Within transition-state theory on r²SCAN+rVV10, HfCl4 adsorbed on a full inhibitor layer of benzotriazole (bound by benzotriazole + OH* → C6H4N3* + H2O; 4.2 per nm²), less one molecule per cell, on amorphous HfO2 film surface with an areal OH density of 6.7/nm² (10 Pa gas pressure, 1.19 nm² cell) (remark: not checked against measurements; it binds more strongly between the inhibitors; one patch of a glass that a learned potential made; rates may be too high at low temperature; with estimated vibrations) is found to have a log10 θ_eq of the intact molecule at 250 °C, neglecting reactions of -4.1. Within transition-state theory on r²SCAN+rVV10, HfCl4 adsorbed on a full inhibitor layer of imidazole (bound by imidazole → C3H3N2* + ½ H2; 4.4 per nm²), less one molecule per cell, on clean Ru(0001) (10 Pa gas pressure, 1.57 nm² cell) (remark: not checked against measurements; with estimated vibrations) is found to have a log10 θ_eq of the intact molecule at 250 °C, neglecting reactions of 0.0. Within transition-state theory on rev-vdW-DF2//r²SCAN+rVV10, MoO2Cl2 adsorbed on a full inhibitor layer of butanethiol (bound by BuSH → C4H9S* + ½ H2; 5.6 per nm²) on clean Cu(110) (10 Pa gas pressure, 1.08 nm² cell) (remark: not checked against measurements; with estimated vibrations) is found to have a log10 θ_eq of the intact molecule at 400 °C, neglecting reactions of -10.5. SiH2I2 adsorbed on a full inhibitor layer of butanethiol (bound by BuSH → C4H9S* + ½ H2; 6.1 per nm²) on clean W(110) (10 Pa gas pressure, 1.48 nm² cell) was studied in transition-state theory on optB88-vdW//r²SCAN+rVV10 (remark: not checked against measurements; with estimated vibrations), where its log10 θ_eq of the intact molecule at 400 °C, neglecting reactions equals -10.8. Within transition-state theory on rev-vdW-DF2//r²SCAN+rVV10, GeCl4 adsorbed on H–Si(110) (every top-layer Si singly H-terminated) (10 Pa gas pressure, 1.25 nm² cell) (remark: not checked against measurements) is found to have a log10 θ_eq of the intact molecule at 250 °C, neglecting reactions of -9.6. Mo(CO)6 adsorbed on α-cristobalite SiO2(101) with 4.9 Si-H per nm² (1.63 nm² cell, gas at 10 Pa) was studied in transition-state theory on HSE06-D3(BJ)//r²SCAN+rVV10 (remark: not checked against measurements), where its log10 θ_eq of the intact molecule at 250 °C, neglecting reactions equals -8.5. Within transition-state theory on rev-vdW-DF2//r²SCAN+rVV10, tricarbonyl(trimethylenemethane)ruthenium adsorbed on a full inhibitor layer of pinacolborane (bound by HBpin → HBpin*; 2.2 per nm²), less one molecule per cell, on clean (100)-oriented TiN surface (10 Pa gas pressure, 1.78 nm² cell) (remark: not checked against measurements; its electronic state is in doubt; the inhibitors move aside, over an unknown barrier; with estimated vibrations) is found to have a log10 θ_eq of the intact molecule at 250 °C, neglecting reactions of -5.5. MoO2Cl2 adsorbed on a full inhibitor layer of iodoethane (bound by EtI → C2H5* + I*; 2.6 per nm²), less one molecule per cell, on clean Mo(110) (10 Pa gas pressure, 1.54 nm² cell) was studied in transition-state theory on r²SCAN+rVV10 (remark: not checked against measurements; with estimated vibrations), where its log10 θ_eq of the intact molecule at 400 °C, neglecting reactions equals 0.0.